DFT results

[DFT-LDA] Cs2LiGaH4F2 (C2/m), +2% uniaxial strain along [001]: mean electron effective mass = 0.55 electron masses
[DFT-LDA] Sn2CO6 (C2, No. 5): mean electron effective mass = 0.35 electron masses
[PBE+D4] GaBP2 (R3m, No. 160): mean electron effective mass = 0.32 electron masses
[GGA-PBE] ordered Mg0.2Zn0.8O (Cm, No. 8), (100) biaxial strain, ε_∥ = +2%, ε_⊥ = 0: mean electron effective mass = 0.18 electron masses